{"formula": "gas-phase ion-pair formation e⁻ + SnMe(NH2) → Sn(NH2)⁺ + CH3⁻ + e⁻", "xc": "B2GP-PLYP-D3(BJ)//ωB97X-D3(BJ)", "remark": "not checked against measurements", "thermochemical threshold at 0 K [eV]": 9.03}
{"formula": "fluorine transfer from adsorbed TaF2 to the N-terminated ε-TaN(10-11) surface to form adsorbed TaF", "xc": "rev-vdW-DF2", "length of the breaking Ta-F bond in the transition state [Å]": 3.05, "rigid-slab imaginary frequency at the first-order saddle point, given as a positive number [1/cm]": 55, "Q_ads^TS (Bader, net) [e]": 0.09, "zero-point energy correction to the forward activation energy [eV]": -0.02}
{"formula": "ThCr2Si2-type ScCo2Si2", "case": "monocrystalline with (100) top facet, current flow along [010], zero surface specularity", "xc": "r2SCAN + a Boltzmann size-effect model", "remark": "not checked against measurements; its bulk resistivity comes from a calculation that missed its lab check", "ρ(295 K) of a square wire, w = h = 5 nm [μΩ-cm]": 57.9, "ρ(295 K) of a square wire, w = h = 10 nm [μΩ-cm]": 38.6, "ρ(295 K) of a square wire, w = h = 20 nm [μΩ-cm]": 28.4}
{"formula": "rebonded SB steps on clean Si(001)-(2×1)", "case": "reaction BH3(g) → BH2* + H* (dissociative adsorption) at two neighbouring rebonded atoms at a step's foot (bare Si and bare Si), 4.73 nm² simulation cell", "xc": "RPBE//r2SCAN+rVV10", "remark": "not checked against measurements; other bonds change too; the steps were kept buckled, though a level form with spins is lower in some methods", "adsorption energy before reaction, E(adsorbed) − E(separated) [eV]": -1.23}
{"formula": "hydroxyl-terminated α-Al2O3(0001) at a bridging OH coverage of 15.3 nm⁻²", "case": "surface O atom (bonded to H and 2 Al, and to Ti of the adsorbate; donating 2 H bonds to O; level with the adsorbate-free surface's top heavy atom; O-Al 1.86 to 2.02 Å, O-adsorbate Ti 2.20 Å) beside the adsorbed product of the step O-H* + TiCl4 → O-TiCl3* + HCl, coverage = 0.73/nm2", "xc": "r2SCAN on r2SCAN+rVV10 geometries", "remark": "the product may have lower forms", "initial-state Bader charge of O (no core hole) [e]": -1.48, "Q_Bader of O (final state, incl. core-hole charge) [e]": -0.92}
{"formula": "the bcc Ta(110) / fcc Al(111) junction", "case": "listed from the bottom up, matched at 5:6 surface cells, strained by up to 2.3%, each crystal's close-packed rows turned from the last one's by 19°", "xc": "LAK + Landauer transport", "remark": "the same calculation in r2SCAN missed its lab check; an idealized interface", "specific resistance [fΩ m²]": 1.22, "mean probability of electron backscattering into the lower Ta for incidence from that side [%]": 66.9, "average electron reflection coefficient, incident from the top Al [%]": 62.3, "ballistic Landauer conductance per unit area [×10¹⁵ S/m²]": 0.5314}
{"formula": "Tl-doped Ge (Fd-3m, 3.12 at.% substitutional Tl, 1.4×10²¹ cm⁻³)", "case": "regularly spaced neutral dopants, constrained to the pristine r2SCAN cell, no SO coupling, CBM assigned to the L point", "xc": "r2SCAN", "remark": "not checked against measurements", "doping-induced valence band edge shift (aligned at the host cores) [eV]": 0.266, "fraction of spectral weight preserved at the valence band edge [%]": 88, "proportion of the VBM wavefunction residing on Tl [%]": 6.5, "CBM shift upon doping, with host-core alignment [eV]": 0.102, "spectral weight retained by the conduction band edge [%]": 92, "thallium character of the conduction band edge [%]": 1.9}
{"formula": "wurtzite AlN with Si on 4.17% of the cation sites and C on 4.17% of the anion sites", "case": "stress-free, one quasi-random Al46Si2C2N46 cell, single domain", "xc": "r2SCAN", "remark": "the same calculation in r2SCAN+rVV10 missed its lab check", "d33 [pm/V]": 4.9, "d31 [pm/V]": -2.0, "d15 [pm/V]": -2.3, "thin-film piezoelectric coefficient d33,f along c, substrate-clamped [pm/V]": 3.83}